Calculated properties

Calculations on CuInSi2O6 (space group R3, #146) (+1% biaxial strain parallel to (0001), zero out-of-plane strain) with HSE06 (remark: doubtful) yield a reciprocal of the direction-averaged inverse hole effective mass of 3.613 m₀.

Calculations on YLuTi2O7 (space group C2, #5) with mBJ (remark: doubtful) yield a reciprocal of the direction-averaged inverse hole effective mass of 2.622 m₀.